Simulation summary

We ran transition-state theory on RPBE with PBEsol's prefactor on a single W adatom at a close-packed step of V(110) (remark: the same calculation in r2SCAN+rVV10 missed its lab check on barriers; the adatom is metastable, as it's lower once it enters or rearranges the surface; the prefactor is assumed, and may be tenfold off; only a scale, as the barrier is under 3 kT) and found that its rate constant k(25 °C) per path for descent of the step by the exchange mechanism is 1.3e+11 s⁻¹, its rate constant k(100 °C) per path for descent of the step by the exchange mechanism is 2.2e+11 s⁻¹, its rate constant k(250 °C) per path for descent of the step by the exchange mechanism is 3.9e+11 s⁻¹ and its rate constant k(400 °C) per path for descent of the step by the exchange mechanism is 5.3e+11 s⁻¹.

We ran transition-state theory on RPBE with PBEsol's prefactor on Au/Hf(0001) (single adatom, B step, triangular microfacet) (remark: the same calculation in r2SCAN+rVV10 missed its lab check on barriers; the prefactor is assumed, and may be tenfold off) and found that its rate constant k(25 °C) per path for descent of the step by the exchange mechanism is 0.091 s⁻¹, its rate constant k(100 °C) per path for descent of the step by the exchange mechanism is 41 s⁻¹, its rate constant k(250 °C) per path for descent of the step by the exchange mechanism is 42000 s⁻¹ and its rate constant k(400 °C) per path for descent of the step by the exchange mechanism is 2e+06 s⁻¹.

When a single Fe adatom at a B step (with a triangular microfacet) of Cu(111) is calculated with transition-state theory on r²SCAN+rVV10 (remark: this method missed its lab check on barriers; the prefactor is assumed, and may be tenfold off; only a scale, as the barrier is under 3 kT), the rate constant k(400 °C) per path for descent of the step by the exchange mechanism is 1.3e+11 s⁻¹.

When a single adatom of Zn at a step of type A (square microfacet) on Co(0001) is calculated with transition-state theory on RPBE (remark: the same calculation in r2SCAN+rVV10 missed its lab check on barriers; the prefactor is assumed, and may be tenfold off), the rate constant k(25 °C) per path for descent of the step by the exchange mechanism is 3.4 s⁻¹, the rate constant k(100 °C) per path for descent of the step by the exchange mechanism is 710 s⁻¹, the rate constant k(250 °C) per path for descent of the step by the exchange mechanism is 310000 s⁻¹ and the rate constant k(400 °C) per path for descent of the step by the exchange mechanism is 8.9e+06 s⁻¹.

We ran transition-state theory on r²SCAN+rVV10 with PBEsol's prefactor on Sb adatom at a close-packed Nb(110) step (remark: this method missed its lab check on barriers; the program warned about an electronic state; the slab's magnetism may be an artefact; the prefactor is assumed, and may be tenfold off) and found that its rate constant k(25 °C) per path for descent of the step by the exchange mechanism is 440 s⁻¹, its rate constant k(100 °C) per path for descent of the step by the exchange mechanism is 37000 s⁻¹, its rate constant k(250 °C) per path for descent of the step by the exchange mechanism is 5.9e+06 s⁻¹ and its rate constant k(400 °C) per path for descent of the step by the exchange mechanism is 9.8e+07 s⁻¹.

We ran transition-state theory on RPBE with r²SCAN+rVV10's prefactor on Cu/Zn(0001) (single adatom, B step, triangular microfacet) (remark: the same calculation in r2SCAN+rVV10 missed its lab check on barriers; the prefactor is assumed, and may be tenfold off; only a scale, as the barrier is under 3 kT) and found that its rate constant k(25 °C) per path for descent of the step by the exchange mechanism is 7.2e+11 s⁻¹, its rate constant k(100 °C) per path for descent of the step by the exchange mechanism is 9.3e+11 s⁻¹, its rate constant k(250 °C) per path for descent of the step by the exchange mechanism is 1.2e+12 s⁻¹ and its rate constant k(400 °C) per path for descent of the step by the exchange mechanism is 1.4e+12 s⁻¹.

When a single Pd adatom at a close-packed step of Ag(100) is calculated with transition-state theory on PBEsol with r²SCAN+rVV10's prefactor (remark: the same calculation in r2SCAN+rVV10 missed its lab check on barriers; the prefactor is assumed, and may be tenfold off), the rate constant k(25 °C) per path for descent of the step by the exchange mechanism is 14000 s⁻¹, the rate constant k(100 °C) per path for descent of the step by the exchange mechanism is 680000 s⁻¹, the rate constant k(250 °C) per path for descent of the step by the exchange mechanism is 5.4e+07 s⁻¹ and the rate constant k(400 °C) per path for descent of the step by the exchange mechanism is 6.2e+08 s⁻¹.